gaseous AsMe2, name: dimethylarsenic by ωB97X-D3(BJ) => As-C distance (center to ligand) 1.961 Å, C-As-C angle 96 degrees
gaseous AsMe2(SMe), name: (methanethiolato)dimethylarsine by ωB97X-D3(BJ) => As-C distance (center to ligand) 1.956 Å, As-S distance 2.224 Å, C-As-C angle 97 degrees, smallest C-As-S angle 96 degrees, largest C-As-S angle 99 degrees
gaseous As(vinyl)2, name: divinylarsenic by ωB97X-D3(BJ) => As-C distance (center to ligand) 1.905 Å, C-As-C angle 98 degrees
gaseous AsMe2(NHMe)⁺, doublet, cation of: dimethyl(methylamino)arsine by ωB97X-D3(BJ) => As-C distance (center to ligand) 1.924 Å, As-N distance 1.784 Å, C-As-C angle 109 degrees, smallest C-As-N angle 104 degrees, largest C-As-N angle 106 degrees